Computed values

Formula & Space group & Case & Functional & Remark & Result \\
\hline
HfPtAg2 & I4/mmm & in the unit cell of HfPtPd2 & GGA-PBEsol & - & density of states within about 0.2 eV of the Fermi level 0.447 states/eV per atom; mean Fermi velocity 4.567 10⁵ m/s; Drude plasma energy (mean over directions) 4.602 eV; Drude plasma energy (in the basal plane) 5.182 eV; Drude plasma energy (along c) 3.138 eV; resistivity times mean free path, ρλ (mean over directions) 14.96 10⁻¹⁶ Ω m² \\
LaRhGe3 & I4mm & - & r2SCAN+rVV10+SOC & - & density of states within about 0.2 eV of the Fermi level 0.314 states/eV per atom \\
Al3As2P & Imm2 & - & MACE-MPA-0+D3(BJ) (machine-learned potential) & - & lowest optical phonon at the zone centre (negative if imaginary) 99.76 cm⁻¹ \\
Hf2RhAu & P4/mmm & - & rMGGAC & - & calculated band gap 0.00 eV \\
Zr2SSe2Te & Cm & - & HSE06+D3(BJ) & - & bulk modulus 39 GPa \\
TlRbHgTe & F-43m & - & GGA-PBEsol & - & formation energy -0.42 eV per atom \\
SrMg4 & I4/m & - & r²SCAN & - & resistivity times mean free path, ρλ (along c) 19.11 10⁻¹⁶ Ω m² \\
HfPtPdCu & I-4m2 & +1.6% equibiaxial strain in (001) & r²SCAN & - & lowest optical phonon at the zone centre (negative if imaginary) 119.9 cm⁻¹ \\
CuAsS & Pmn2_1 & - & PBEsol+DMFT & - & calculated band gap 0.00 eV \\
RbPtH2 & Cmcm & - & OFR2 & - & formation energy -0.30 eV per atom \\
Sr2NiCuP2 & P-6m2 & - & SevenNet-l3i5 (machine-learned potential) & - & elastic constant C44 30.19 GPa; Poisson's ratio (Hill average) 0.286; longitudinal speed of sound in a polycrystal 4.886 km/s; transverse speed of sound in a polycrystal 2.675 km/s; elastic Debye temperature 324.3 K \\
Y2SeS & R3m & - & LDA & without LO-TO splitting & highest zone-center phonon 336 cm⁻¹ \\